DFT results

At the PBE level, La2Al3Ru (space group R-3m, #166) shows an energy of formation of -0.47 eV/atom. According to PBE, ScAgS2 (11-20) (space group R3m, #160) (slab thickness = 5.5 Å) has an ionization energy of 5.57 eV. At the r2SCAN level, a neutral Si vacancy in YAlSi (space group Cmcm) (36-atom cell) shows a density of states within about 0.4 eV of the Fermi level of 0.304 states/eV per atom. According to LAK, a neutral C_Si center (site 1 of 2) in 4H-carborundum (space group P63mc, #186) (in the carbon-rich limit, using a cell of 32 atoms) (remark: doubtful: it includes the strain energy of another functional's geometry) has a defect formation energy of 3.60 eV. According to PET-OMat-S (machine-learned potential), a neutral V_C center (site 3 of 3) in Ti8C5 (space group R-3m, #166) (in the carbon-rich limit, using a cell of 26 atoms) has a defect formation energy of 1.90 eV. At the PBE level, a neutral Te-on-Se antisite (site 3 of 5) in a sheet of Hf2ZrSe5Te (27-atom cell) (remark: doubtful) shows a density of states within about 0.4 eV of the Fermi level of 0.157 states/eV per atom. According to vdW-DF-C09, a Cd_In center in InAl3O6 (space group R3, #146) (1 out of 4) (remark: doubtful: it includes the strain energy of another functional's geometry) has a substitution energy of 2.66 eV. According to r2SCAN, a neutral Fe vacancy in Fe2B (space group I4/mcm) (24-atom cell, Fe-rich) (remark: doubtful: it includes the strain energy of another functional's geometry) has a defect formation energy of 1.75 eV. According to PBEsol, orthorhombic nickel monogermanide (001) (slab thickness = 11.5 Å) has a density of states within about 0.2 eV of the Fermi level of 0.457 states/eV per atom. According to PBE0, Ta substituting for Nb in KNbCl6 (space group P21) (1 in 4) has a calculated widest gap near the Fermi level of 4.134 eV and a calculated gap between filled and empty levels of 4.134 eV. At the PET-MAD-S 1.6 (machine-learned potential) level, Si2GeN4 (010) (space group P21/m, #11) (slab thickness = 5.9 Å) shows a surface energy of 2.64 J/m2. At the PET-OMat-S (machine-learned potential) level, Mo3WO12 (space group P1) (remark: doubtful) shows an energy of mixing from WO3 and MoO3 in the P21/c structure of 8.937 meV/atom.